Task: estimate the r2SCAN meta-GGA result for Hf3Co4P4 (Immm).
Answer: Fermi-level DOS including spin-orbit effects 0.24 per eV per atom and cohesive energy with SOC 5.52 eV atom⁻¹

Q: What does r2SCAN meta-GGA give for Co3Au2Ga8 (Cmmm, orthorhombic)?
A: The Fermi-level DOS including spin-orbit effects is 0.34 per eV per atom.

Q: What does r2SCAN meta-GGA give for YNiIrGe2 (P4/nmm)?
A: The Fermi-level DOS including spin-orbit effects is 0.34 per eV per atom.

Q: What does r2SCAN+rVV10 give for AgSn5Sb4 (I4/mmm, tetragonal)?
A: The Fermi-level DOS including spin-orbit effects is 0.46 per eV per atom.

Q: What does r2SCAN meta-GGA give for eta-carbide W6Fe6C?
A: The Fermi-level DOS including spin-orbit effects is 0.58 per eV per atom and the cohesive energy with SOC is 6.16 eV atom⁻¹.

Q: What does r2SCAN meta-GGA give for CuZnSn (F-43m, cubic)?
A: The Fermi-level DOS including spin-orbit effects is 0.30 per eV per atom.

Task: estimate the r2SCAN meta-GGA result for Ta3GaSi (Cmmm, orthorhombic).
Answer: Fermi-level DOS including spin-orbit effects 0.27 per eV per atom

Q: What does r2SCAN meta-GGA give for Sc3AuC (I4/mcm)?
A: The Fermi-level DOS including spin-orbit effects is 0.88 per eV per atom.